Simulation summary

Formula & Symmetry & System & Method & Remark & Result \\
\hline
neutral Ne atom interacting with a neutral P atom in vacuum & - & most stable electronic state found, E = 0 for the dissociated atoms & scalar-relativistic ωB97M-V & not checked against measurements & interaction energy (0.8 Å apart) 86.91 eV; interaction energy (0.9 Å apart) 51.83 eV; interaction energy (1 Å apart) 31.92 eV; interaction energy (1.1 Å apart) 20.35 eV; interaction energy (1.2 Å apart) 13.45 eV; interaction energy (1.3 Å apart) 9.229 eV \\
amorphous In-Ga-Zn-O (In:Ga:Zn = 1:3:6) & - & In atom (neighbours O at 2.04, 2.09, 2.11, 2.28 and 2.45 Å; nearest metal Ga at 2.90 Å; 3.59 Å from the defect) at an O vacancy (charge +1; the missing O was bonded to 1 In, 1 Ga and 1 Zn; nearest metals Ga at 2.1 Å, In at 2.1 Å, Zn at 2.5 Å, Zn at 3.2 Å and Ga at 3.4 Å) & r2SCAN meta-GGA & not checked against measurements; a learned potential made the glass; this method's Ga and In couplings were 30 to 70% too small in two measured radicals; the isotropic part lacks core polarization; this form is never the stable one in HSE06 & isotropic ¹¹⁵In hyperfine coupling 63.2 MHz; principal ¹¹⁵In hyperfine value (smallest in size) 62.2 MHz; principal ¹¹⁵In hyperfine value (middle in size) 62.4 MHz; principal ¹¹⁵In hyperfine value (largest in size) 64.9 MHz \\
W(CH$_{3}$)Cl$_{4}$* + H* → WCl$_{4}$* + CH$_{4}$* step on the (110) surface of W & - & - & r2SCAN+rVV10//rev-vdW-DF2 & this method puts whole depositions too far uphill & reaction energy (each species adsorbed separately) 0.41 eV \\
m-ZrO$_{2}$ ($\bar{1}$01) slab in vacuum (P21/c, 8 cation layers) & - & pristine surfaces, ε$_{biaxial}$ = +1.5% & one-shot HSE06 on r2SCAN+rVV10 orbitals and geometries & not checked against measurements; the k-mesh can miss a band edge & ionisation energy (mean of both faces) 7.37 eV; electron affinity (mean of both faces) 1.78 eV; calculated band gap (counting any surface states) 5.6 eV \\
low-density amorphous InGaZnO$_{4}$ (5.53 g/cm³) & - & O atom (bonded to 1 In, 1 Ga and 1 Zn; to 1 In, 1 Ga and 2 Zn without the defect; 2.23 Å from the defect) at an O vacancy (charge 0; the missing O was bonded to 1 In, 2 Ga and 1 Zn; nearest metals Ga at 1.7 Å, Zn at 1.8 Å, In at 2.4 Å, Ga at 2.5 Å and Ga at 3.4 Å) & r2SCAN meta-GGA & not checked against measurements; a learned potential made the glass; with the core hole its sign may differ & initial-state O 1s binding-energy shift (relative to its element's mean in the defect-free film) -0.33 eV; initial-state O 1s binding-energy shift (relative to the same atom without the defect) -0.17 eV \\
H interstitial in a TiN(001)/amorphous HfO$_{2}$/TiN(001) stack containing 5.2 additional O per nm² & - & separation of 2.4 Å from the electrode's top atomic plane facing interface 1, areal concentration 8.6×10¹³ cm⁻² & DFT (PBEsol) & one site in one model; only its sign was checked against measurements & shift of the electron barrier (positive if the effective work function rises) -0.07 eV \\
amorphous In-Ga-Zn-O (In:Ga:Zn = 4:1:1) & - & In atom (bonded to 5 O; 3.55 Å from the defect) at an O vacancy holding two H (charge +2; as one H on metal and a hydroxyl; the missing O was bonded to 2 In, 1 Ga and 1 Zn; nearest metals In at 1.6 Å, Ga at 2.4 Å, In at 2.5 Å, Zn at 2.8 Å and In at 3.7 Å) & HSE06 on r2SCAN geometries & such values missed their lab check, which had only other elements; a learned potential made the glass & quadrupole coupling C_Q of ¹¹⁵In 154 MHz \\
Gd-doped polar orthorhombic Hf$_{0.5}$Zr$_{0.5}$O$_{2}$ (Pca2₁) with Gd on 6.25% of cation sites and charge-compensating vacancies on 1.56% of O sites & - & (001)-oriented film at +1% epitaxial strain, biaxial, one Hf$_{15}$Zr$_{15}$Gd$_{2}$O$_{63}$ special quasirandom structure, uniform switching in which polar layers become spacers and vice versa & r2SCAN meta-GGA & the same calculation in r2SCAN+rVV10 missed its lab check; real films switch at far lower fields & intrinsic coercive field from the path's steepest slope (forward) 16.6 MV/cm; intrinsic coercive field from the path's steepest slope (backward) 22.9 MV/cm \\
SiH2(NHtBu)2 adsorbed on Ru(0001), with a full layer of H in fcc hollows & - & 0.63 intact molecules per nm² & rev-vdW-DF2 & at best metastable, as a reacted form is lower in r2SCAN+rVV10 & shortest bond from adsorbate H to surface Ru 1.67 Å \\
neutral In atom interacting with a neutral Cs atom in vacuum & - & most stable electronic state found, E = 0 for the dissociated atoms & scalar-relativistic Hartree-Fock & not checked against measurements & interaction energy (0.35 Å apart) 9720.3 eV; interaction energy (0.4 Å apart) 6811.0 eV; interaction energy (0.45 Å apart) 4927.2 eV; interaction energy (0.5 Å apart) 3646.4 eV; interaction energy (0.6 Å apart) 2058.6 eV; interaction energy (0.7 Å apart) 1221.0 eV \\
Ce-doped Pbcn HfO$_{2}$ (6.25 cat.% Ce) & - & film constrained in plane to the (001) net of the polar phase, biaxially strained by 0%, own lowest-energy orientation, alloy modeled by one Hf$_{30}$Ce$_{2}$O$_{64}$ SQS & DFT (PBEsol) & not checked against measurements & shortest edge of the pseudocubic cell 5.045 Å; middle edge of the pseudocubic cell 5.247 Å; longest edge of the pseudocubic cell 5.620 Å \\
amorphous SiO2 with 4.1 F per nm² & - & etch step (*O)SiF3 + CF4(g) → *OCF3 + SiF4(g) (CF4 breaking the last Si-O back bond; once the site has reacted with 1 HF), at the Si that starts bonded to F at 1.56, F at 1.57, F at 1.57 and O at 1.61 Å, whose 1.61 Å bond breaks, 1.45 nm² cell & RPBE//r2SCAN+rVV10 & not checked against measurements; one patch of a glass that a learned potential made; one site of one small amorphous model; the surface is metastable, as it has a lower form & adsorption energy before reaction (negative if bound) 0.17 eV; reaction energy (from the separated reactants to the separated products) -0.05 eV; reaction energy (from the separated reactants to the adsorbed products, before desorption) 0.36 eV; desorption energy of the gaseous product -0.40 eV \\
gaseous bis(cyclopentadienyl)dimethylhafnium (HfCp2Me2) & - & Hf atom (bonded to 12 C), free gas-phase molecule & r2SCAN on r2SCAN+rVV10 geometries & - & Bader charge of Hf (ground state) 2.11 e; Bader charge of Hf (with the core hole, counting its charge) 1.99 e \\
gas-phase ion-pair process e⁻ + ZrCl(NH$_{2}$)$_{3}$ → ZrCl(NH$_{2}$)$_{2}$⁺ + NH$_{2}$⁻ + e⁻ & - & - & B2GP-PLYP-D3(BJ)//ωB97X-D3(BJ) & not checked against measurements & thermochemical threshold energy at 0 K 10.04 eV \\
ZrAl$_{3}$ & Pm$\bar{3}$m, cubic & Al$_{Zr}$ & RPBE + dilute-defect thermodynamics & not checked against measurements & effective (Arrhenius) formation energy at 300 °C (stoichiometric crystal) 1.45 eV; effective (Arrhenius) formation energy at 300 °C (0.2 at.% excess Al) 0.67 eV; effective (Arrhenius) formation energy at 300 °C (0.2 at.% excess Zr) 2.22 eV \\
AlLaSi$_{2}$ & P$\bar{3}$m1, trigonal & at the r2SCAN equilibrium geometry & HSE06 + Boltzmann transport with a constant mean free path & not checked against measurements & transverse orbital magnetoresistance Δρ/ρ (averaged over three axes, with field times mean free path at 100 T nm) 2.2 %; transverse orbital magnetoresistance Δρ/ρ (averaged over three axes, with field times mean free path at 1000 T nm) 80 %; longitudinal orbital magnetoresistance Δρ/ρ (averaged over three axes, with field times mean free path at 100 T nm) 1.8 %; longitudinal orbital magnetoresistance Δρ/ρ (averaged over three axes, with field times mean free path at 1000 T nm) 32 % \\
the aqueous cleavage of the Si-C bond of Si(OH)3-CH2SiH3 (a cluster model of SiC or SiCO) by water (helped by NH3) & - & 3 further explicit waters, etchant at 1 mol/L, associative path & ωB97M-V/SMD//B3LYP-D4 & this method missed its lab check & Gibbs energy barrier at 25 °C (largest rise from the reactants or any minimum reached first) 134.7 kJ/mol; log10 of the Eyring rate per bond in s⁻¹ (25 °C, 1 mol/L of etchant) -10.8; log10 of the second-order Eyring rate constant per bond in L mol⁻¹ s⁻¹ (25 °C, dilute limit) -10.8 \\
wurtzite AlN with Sc on 25% of the cation sites, with the dopants confined to every second basal plane & - & stress-free, Al36Sc12N48 cell, single domain & r2SCAN+rVV10 & - & piezoelectric constant d33 10.9 pm/V; piezoelectric constant d31 -4.2 pm/V; piezoelectric constant d15 -3.2 pm/V; piezoelectric constant d33,f of a clamped film (along c) 6.88 pm/V \\
hydroxylated MgO(111) surface with 13.1 bridging OH groups per nm² & - & C atom (in C2H5S, which has no bond to the surface; bonded to 3 H and C) of the adsorbed product of the step OH* + EtSH → SEt* + H2O, adsorption density 1.09 nm⁻² & PBEsol ΔSCF on r2SCAN+rVV10 geometries & not checked against measurements; the product may have lower forms & core-level C 1s binding-energy shift (relative to C bonded to 3 H and C in gaseous EtSH) -2.70 eV \\
the aqueous cleavage of the Ge-Si bond of GeHF2-SiH3 (a cluster model of SiGe) by HF & - & 3 further explicit waters, etchant at 1 mol/L, an alternative to the lowest path found, associative path & r2SCAN-D4/SMD//B3LYP-D4 & this method missed its lab check; ωB97M-V's barriers for Ge and SiGe are far above those from measured etch rates & Gibbs energy barrier at 25 °C (largest rise from the reactants or any minimum reached first) 162.4 kJ/mol \\
gaseous GaBr3(thf) & - & name: tribromo(tetrahydrofuran)gallium & binary-encounter-Bethe (BEB) theory on Hartree-Fock orbitals with an ωB97M-V threshold & not checked against measurements & peak total electron-impact ionization cross section 24.6 Å²; electron energy at the peak of the ionization cross section 72 eV \\
neutral Ru atom interacting with a neutral Ag atom in vacuum & - & most stable electronic state found, E = 0 for the dissociated atoms & scalar-relativistic MP2 & not checked against measurements & interaction energy (1.6 Å apart) 14.09 eV; interaction energy (1.8 Å apart) 5.212 eV; interaction energy (2 Å apart) 0.966 eV; interaction energy (2.2 Å apart) -0.861 eV; interaction energy (2.4 Å apart) -1.499 eV \\
interstitial N$_{2}$ molecule in a-GaZnO with Ga:Zn = 1:2 & - & vs. gas-phase N$_{2}$, Fermi level set to the CB edge, site by a void, relaxed structure for q = 0: N$_{2}$ molecule, zero metal coordination on each N & HSE06 hybrid DFT & a learned potential made the glass; not checked against measurements; without dispersion; one site in one model & formation energy (charge 0) 0.51 eV \\
4H-SiC & P63mc & Al on Si's site next to a vacancy of C, 4H polytype, charge 0, spin 1/2, on the hexagonal site of C and the quasi-cubic site of Si, about Cs symmetry, nucleus: Si with 3 C at 1.87 to 1.88 Å, with the most spin & DD-PBE0 on HSE06 geometries & the isotropic part lacks core polarization & isotropic ²⁹Si hyperfine coupling a -325 MHz; axial ²⁹Si hyperfine coupling b (A∥ = a + 2b) -47.5 MHz \\
amorphous In-Ga-Zn-O (In:Ga:Zn = 4:2:3) & - & Ga atom (bonded to 4 O; 2.49 Å from the defect) at interstitial H (charge -1; as H on metal; nearest metals Zn at 1.6 Å, Zn at 2.0 Å, Ga at 2.5 Å, In at 3.2 Å and In at 3.2 Å) & HSE06 on r2SCAN geometries & such values missed their lab check; a learned potential made the glass; usually not the lowest form at this charge & quadrupole coupling C_Q of ⁷¹Ga -18.5 MHz \\
MoSe$_{2}$/In$_{2}$S$_{3}$ heterobilayer with polar α-In$_{2}$Se$_{3}$-type In$_{2}$S$_{3}$ & - & (2×2)/(√3×√3)R30° supercell, polar layer strained to match, polarization pointing away from MoSe$_{2}$ on its octahedral side & HSE06 on r2SCAN+rVV10 geometries & not checked against measurements & valence band maximum relative to the vacuum above (at K in the supercell's folded zone) -5.732 eV; share of the valence band maximum on layer 1 from the bottom 0.00 %; share of the valence band maximum on layer 2 from the bottom 100 %; conduction band minimum relative to the vacuum above (at Γ in the supercell's folded zone) -5.392 eV; share of the conduction band minimum on layer 1 from the bottom 92 %; share of the conduction band minimum on layer 2 from the bottom 8 % \\
phosphosilicate glass with one P to eight Si (modelled as Si32P4O74) & - & reaction P=O + HF → P(F)-OH of one molecule with one P=O bond, at one 1.45 Å bond picked for a low transition state, with the attacked P bonded to 4 O, and the double bond's O to 1 P & r2SCAN+rVV10 & the glass is a bond-switching model; other bonds change too; the highest of 2 saddles; rough, as the saddle's unstable mode wasn't resolved & zero-point correction to the transition-state energy (relative to the free gas and the empty glass) 0.10 eV \\
unsupported 6-cation-layer (001) slab cleaved from ferroelectric o-Hf$_{0.5}$Zr$_{0.5}$O$_{2}$ (Pca21) & - & alternating hafnium and zirconium planes, polar c axis, oxygen replaced with chlorine in a 1:2 ratio, 1 O replaced for every 26 Å² of each face, faces designated by the polarization as cut & one-shot HSE06 on r2SCAN+rVV10 orbitals and geometries & not checked against measurements; the film left that phase as it relaxed, and what it became depends on the search & excess energy per surface area (mean of both faces, relative to the crystal and free HCl and H2O at 0 K) 0.980 J/m²; energy relative to the bulk monoclinic (P21/c) phase and free HCl and H2O at 0 K 336.4 meV per cation \\
bare Cu(111) surface & - & ordered monolayer of the thiol C10H5F17S (R-SH → RS* + ½ H2, R = 1H,1H,2H,2H-perfluorodecyl), coverage 2.6 molecules nm⁻², 1 per surface cell & rev-vdW-DF2 & this kind of calculation missed its lab check; without the metal adatoms that real thiolates bind & monolayer thickness (from the uncoated surface's top atom to the molecules', not counting H) 12.3 Å \\
the gas-phase dissociation ZrBr2⁺ → ZrBr⁺ + Br & - & - & ωB97M-V//ωB97X-D3(BJ) & not checked against measurements & dissociation energy at 0 K 3.96 eV \\
gaseous BH2(OMe) & - & name: methoxyborane & ωB97X-D3(BJ) & - & Hirshfeld charge on the B atom 0.19 e; Hirshfeld charge on each lone H on the central B -0.07 e; Hirshfeld charge on the methoxo ligand -0.06 e \\
dissociative electron attachment to gas-phase CHFClI yielding CHFI⁻ + Cl & - & - & r2SCAN-D4//ωB97X-D3(BJ) & not checked against measurements & thermochemical threshold energy at 0 K 1.87 eV \\